Calculated properties

r2SCAN+rVV10 run on SnSe7 [P-1] finished: calculated band gap = 0.48 eV
r2SCAN+rVV10 run on Y2PtGeRu2O12 [P312] finished: calculated band gap = 0.90 eV
r2SCAN run on Ga2Ge3N4 [P21] finished: calculated band gap = 1.85 eV
G0W0 with spin-orbit coupling run on rock-salt PbSe [Fm-3m] finished: calculated band gap = 0.31 eV; vs experimental value: band gap = 0.27 eV (halite)
HSE06 run on N2H8Rb3Al4TaF22 [P1] finished: calculated band gap = 6.37 eV
r2SCAN run on Li2B3O2N2F [Cmc21] finished: calculated band gap = 6.86 eV
HSE06 run on BiLi3O4 [P42/mnm] finished: calculated band gap = 2.67 eV
GW (G0W0@r2SCAN) run on NaTiHF6 [P-1] finished: calculated band gap = 9.29 eV
r2SCAN run on Nb2Ru2Mg3K7O12F9 [P4/nmm] finished: calculated band gap = 0.39 eV
r2SCAN run on GaCoGe2 [I4/mmm] finished: calculated band gap = 0.00 eV
r2SCAN run on SnYSrSb3 [P4mm] finished: calculated band gap = 0.00 eV
r2SCAN run on Nb3C [C2/m] finished: calculated band gap = 0.00 eV
r2SCAN+rVV10 run on VCrLiSe4 [Imma] finished: calculated band gap = 0.00 eV
r2SCAN run on Pd6Ni2H [Fm-3m] finished: calculated band gap = 0.00 eV
r2SCAN+U+rVV10 run on TiIrF5 [Cmmm] finished: calculated band gap = 0.00 eV
r2SCAN run on Y6O10 [C2/m] finished: calculated band gap = 4.67 eV
r2SCAN run on BaGe2NbN5 [P212121] finished: calculated band gap = 2.96 eV
r2SCAN run on CdSiP2 [I-42d] finished: calculated band gap = 1.61 eV; vs experimental value: band gap = 2.2 eV (chalcopyrite, 298 K)
r2SCAN run on IrMnV4 [P3m1] finished: calculated band gap = 0.00 eV
r2SCAN+rVV10 run on Tl4Ag2Hg5Te8 [P-1] finished: calculated band gap = 0.52 eV
HSE06 run on Hg2Li3NaO4 [C222] finished: calculated band gap = 4.14 eV
HSE06 run on NbSbO4 [P21/c] finished: calculated band gap = 3.52 eV; vs experimental value: NbSbO4 (Pna21): band gap = 3.12 eV (powder)
r2SCAN run on Sc3Mn3Al7Si5 [P63/mmc] finished: calculated band gap = 0.00 eV
HSE06 run on ZrBe4C3 [R-3m] finished: calculated band gap = 0.00 eV